Calculated properties

monoclinic LiYO₂, p-type conduction | r2SCAN with spin–orbit coupling | S (600 K, doping 1e+18 cm⁻³) 809 uV/K | S (600 K, doping 1e+19 cm⁻³) 610 uV/K | S (600 K, doping 1e+20 cm⁻³) 412 uV/K | S (600 K, doping 1e+21 cm⁻³) 213 uV/K
MgCd2ZnSe4 [I-4], electrons | HSE06 with spin–orbit coupling | S (600 K, doping 1e+18 cm⁻³) -343 uV/K | S (600 K, doping 1e+19 cm⁻³) -161 uV/K | S (600 K, doping 1e+20 cm⁻³) -49 uV/K
tetragonal BeSiSb₂ [#122], p-type conduction | r2SCAN with spin–orbit coupling (remark: The undoped crystal's own electrons and holes change the coefficient by 10 μV/K or more up to 10¹⁸ per cm³ at 600 K and up to 10¹⁹ at 900 K, and the second set's often at heavier doping and lower temperature too. Those values hang on the gap, and on giving electrons and holes the same relaxation time. r2SCAN usually makes a gap too narrow. HSE06 gives these bands a gap of 0.73 eV) | S (600 K, doping 1e+18 cm⁻³) 388 uV/K | S (600 K, doping 1e+19 cm⁻³) 297 uV/K | S (600 K, doping 1e+20 cm⁻³) 135 uV/K
trigonal La₃Ga₂AlO₉ [#164], p-type conduction | r2SCAN with spin–orbit coupling | S (600 K, doping 1e+18 cm⁻³) 849 uV/K | S (600 K, doping 1e+19 cm⁻³) 651 uV/K | S (600 K, doping 1e+20 cm⁻³) 453 uV/K | S (600 K, doping 1e+21 cm⁻³) 259 uV/K
hexagonal CaMgGe [#189], p-type conduction | r2SCAN with spin–orbit coupling (remark: The undoped crystal's own electrons and holes change the coefficient by 10 μV/K or more up to 10¹⁸ per cm³ at 300 K, up to 10¹⁹ at 600 K and up to 10²⁰ at 900 K, and the second set's often at heavier doping and lower temperature too. Those values, of which some even have their sign reversed, hang on the gap, and on giving electrons and holes the same relaxation time. r2SCAN usually makes a gap too narrow. HSE06 gives these bands a gap of 0.24 eV) | S (600 K, doping 1e+18 cm⁻³) -28 uV/K | S (600 K, doping 1e+19 cm⁻³) 150 uV/K | S (600 K, doping 1e+20 cm⁻³) 130 uV/K | S (600 K, doping 1e+21 cm⁻³) 66 uV/K
orthorhombic BaLaAuTeSe₂ [#63], free carriers (electrons) | HSE06 with spin–orbit coupling | S (600 K, doping 1e+18 cm⁻³) -600 uV/K | S (600 K, doping 1e+19 cm⁻³) -402 uV/K | S (600 K, doping 1e+20 cm⁻³) -209 uV/K | S (600 K, doping 1e+21 cm⁻³) -58 uV/K
monoclinic ZnSnSbP [#9], p-type conduction | r2SCAN with spin–orbit coupling (remark: The undoped crystal's own electrons and holes change the coefficient by 10 μV/K or more up to 10¹⁸ per cm³ at 600 K and up to 10¹⁹ at 900 K, and the second set's often at heavier doping and lower temperature too. Those values hang on the gap, and on giving electrons and holes the same relaxation time. r2SCAN usually makes a gap too narrow. HSE06 gives these bands a gap of 0.91 eV) | S (600 K, doping 1e+18 cm⁻³) 467 uV/K | S (600 K, doping 1e+19 cm⁻³) 290 uV/K | S (600 K, doping 1e+20 cm⁻³) 143 uV/K | S (600 K, doping 1e+21 cm⁻³) 65 uV/K
příbramite (CuSbSe2) [Pnma], electrons | r2SCAN with spin–orbit coupling (remark: The undoped crystal's own electrons and holes change the coefficient by 10 μV/K or more up to 10¹⁸ per cm³ at 600 K and up to 10¹⁹ at 900 K, and the second set's often at heavier doping and lower temperature too. Those values hang on the gap, and on giving electrons and holes the same relaxation time. r2SCAN usually makes a gap too narrow. HSE06 gives these bands a gap of 1.14 eV) | S (600 K, doping 1e+18 cm⁻³) -636 uV/K | S (600 K, doping 1e+19 cm⁻³) -487 uV/K | S (600 K, doping 1e+20 cm⁻³) -294 uV/K | S (600 K, doping 1e+21 cm⁻³) -116 uV/K
monoclinic CuC₄ONH₇Cl [#12], p-type conduction | r2SCAN with spin–orbit coupling (remark: The holes are so heavy that they may hop rather than move in bands, which the calculation assumes) | S (600 K, doping 1e+18 cm⁻³) 774 uV/K | S (600 K, doping 1e+19 cm⁻³) 576 uV/K | S (600 K, doping 1e+20 cm⁻³) 377 uV/K | S (600 K, doping 1e+21 cm⁻³) 168 uV/K
monoclinic KAlP₄O₁₂ [#12], p-type conduction | r2SCAN with spin–orbit coupling (remark: The holes are so heavy that they may hop rather than move in bands, which the calculation assumes) | S (600 K, doping 1e+18 cm⁻³) 747 uV/K | S (600 K, doping 1e+19 cm⁻³) 548 uV/K | S (600 K, doping 1e+20 cm⁻³) 350 uV/K | S (600 K, doping 1e+21 cm⁻³) 151 uV/K
chalcopyrite MgSnSb₂, free carriers (electrons) | r2SCAN with spin–orbit coupling (remark: The undoped crystal's own electrons and holes change the coefficient by 10 μV/K or more up to 10¹⁸ per cm³ at 900 K, and the second set's often at heavier doping and lower temperature too. Those values hang on the gap, and on giving electrons and holes the same relaxation time. r2SCAN usually makes a gap too narrow. HSE06 gives these bands a gap of 0.85 eV) | S (600 K, doping 1e+18 cm⁻³) -510 uV/K | S (600 K, doping 1e+19 cm⁻³) -332 uV/K | S (600 K, doping 1e+20 cm⁻³) -192 uV/K | S (600 K, doping 1e+21 cm⁻³) -82 uV/K
Zn2GaO2N [Cmc21], holes | HSE06 with spin–orbit coupling | S (600 K, doping 1e+18 cm⁻³) 736 uV/K | S (600 K, doping 1e+19 cm⁻³) 538 uV/K | S (600 K, doping 1e+20 cm⁻³) 343 uV/K | S (600 K, doping 1e+21 cm⁻³) 171 uV/K
tetragonal SrPdF₄ [#140], p-type conduction | HSE06 with spin–orbit coupling (remark: The holes are so heavy that they may hop rather than move in bands, which the calculation assumes) | S (600 K, doping 1e+18 cm⁻³) 840 uV/K | S (600 K, doping 1e+19 cm⁻³) 641 uV/K | S (600 K, doping 1e+20 cm⁻³) 443 uV/K | S (600 K, doping 1e+21 cm⁻³) 242 uV/K
monoclinic Ba₂GeSe₂S₂ [#11], p-type conduction | HSE06 with spin–orbit coupling | S (600 K, doping 1e+18 cm⁻³) 597 uV/K | S (600 K, doping 1e+19 cm⁻³) 400 uV/K | S (600 K, doping 1e+20 cm⁻³) 212 uV/K | S (600 K, doping 1e+21 cm⁻³) 61 uV/K
YAgMo2O8 [C2/m], electrons | r2SCAN with spin–orbit coupling | S (600 K, doping 1e+18 cm⁻³) -745 uV/K | S (600 K, doping 1e+19 cm⁻³) -547 uV/K | S (600 K, doping 1e+20 cm⁻³) -350 uV/K | S (600 K, doping 1e+21 cm⁻³) -159 uV/K
Cu2CdSnTe3S [Cm], holes | HSE06 with spin–orbit coupling | S (600 K, doping 1e+18 cm⁻³) 538 uV/K | S (600 K, doping 1e+19 cm⁻³) 353 uV/K | S (600 K, doping 1e+20 cm⁻³) 185 uV/K | S (600 K, doping 1e+21 cm⁻³) 77 uV/K